(100) ordered CoGe0.5Si0.5 surface (P21, No. 4), NM calculation by r²SCAN => workfunction 4.57 eV
(110) VO surface (Cmcm, No. 63) by r²SCAN => workfunction 3.19 eV
(201) LaMnSbTe surface (P4/nmm, No. 129) by r2SCAN+rVV10 => workfunction 4.21 eV
(110) Tb2CdGe2 surface (P4/mbm, No. 127) by r²SCAN => workfunction 3.72 eV